Computed values

Formula & Case & Theory & Remark & Shortest bond from adsorbate N to surface W [Å] \\
\hline
N$_2$O on clean W(110) & associative (non-dissociative) adsorption at 0.88 nm⁻² & rev-vdW-DF2 & at best metastable, as a reacted form is lower in r2SCAN+rVV10 & 2.05 \\